triclinic CaCu2Sb2O4Se2 in P-1, As_Se, site fraction 1/8 | PET-OMat-S (machine-learned potential) (remark: doubtful: it includes the strain energy of another functional's geometry) | substitutional energy: 0.8 eV
monoclinic Ti5Nb3CN7 in Cm, Zr_Ti (site 3 of 4), site fraction 1/10 | r²SCAN+SOC | substitutional energy: 0.2 eV
W5Si3 in C2/c, Cd substituting for W (6-fold site), 1 in 20 | DFT (PBEsol) | substitutional energy: 2.9 eV
monoclinic Ir2Cu3Al5 in C2/m, Zn_Cu (10-fold site), site fraction 1/12 | DFT-LDA (remark: doubtful: it includes the strain energy of another functional's geometry) | substitutional energy: 0.2 eV
tetragonal LaCu2BiO2Se2 in P4mm, In_Bi, site fraction 1/4 | r²SCAN+SOC (remark: doubtful: it includes the strain energy of another functional's geometry) | substitutional energy: -0.3 eV
ZrP2O7 in Pnnm, As substituting for P, 1 in 8 | hybrid DFT (HSE06) (remark: doubtful: two programs disagree under PBEsol) | substitutional energy: 4.1 eV
tetragonal Ca2BiO4 in I41/amd, Mo_Bi, site fraction 1/4 | hybrid DFT (HSE06) | substitutional energy: -6.0 eV
cubic PdAsS in P213, P_S, site fraction 1/8 | MACE-MPA-0 (machine-learned potential) | substitutional energy: 0.1 eV
tetragonal Sr2Pd3AuGa4 in P-4m2, Cd_Ga (site 1 of 3), site fraction 1/16 | hybrid DFT (HSE06) (remark: doubtful: it includes the strain energy of another functional's geometry) | substitutional energy: 0.4 eV
rhombohedral PdNi2Si4 in R-3m, Al_Si (9-fold site), site fraction 1/16 | DFT (r2SCAN) | substitutional energy: -0.4 eV
monoclinic ScFe6Ga6 in C2/m, Si_Ga (site 2 of 3), site fraction 1/12 | DFT (r2SCAN) | substitutional energy: -0.1 eV
MAX-phase Ta2GaC, Ni_Ga, site fraction 1/8 | hybrid DFT (HSE06) (remark: doubtful) | substitutional energy: 1.0 eV